Calculated properties

crystal; space group; system; theory; result
Sn3BaTe4; Cmmm, #65; -; HSE06+SOC; "carrier concentration n = p in the undoped material at 300 K 3.1e+14 per cm³; carrier concentration n = p in the undoped material at 600 K 8.5e+16 per cm³; carrier concentration n = p in the undoped material at 900 K 1.2e+18 per cm³"
MnMg6S8; Fm-3m, #225; -; r²SCAN; "Mg RMS displacement per axis at 298 K 0.095 angstrom; Mn RMS displacement per axis at 298 K 0.077 angstrom; S RMS displacement per axis at 298 K 0.082 angstrom"
CdCs3Br5; I4/mcm, #140; -; r2SCAN+rVV10; "square root of the c-axis mean-square displacement (MSD) of Cs at 298 K 0.201 angstrom; root-mean-square displacement of cesium perpendicular to the c axis at 298 K 0.172 angstrom; square root of the c-axis mean-square displacement (MSD) of Cd at 298 K 0.145 angstrom; root-mean-square displacement of cadmium perpendicular to the c axis at 298 K 0.185 angstrom; square root of the c-axis mean-square displacement (MSD) of Br at 298 K 0.201 angstrom; root-mean-square displacement of bromine perpendicular to the c axis at 298 K 0.197 angstrom"
3R-MoSeS; R3m; holes; HSE06+SOC; "S (300 K, doping 1e+18 cm⁻³) 459 μV/K; S (300 K, doping 1e+19 cm⁻³) 264 μV/K; S (300 K, doping 1e+20 cm⁻³) 99 μV/K; S (300 K, doping 1e+21 cm⁻³) 27 μV/K"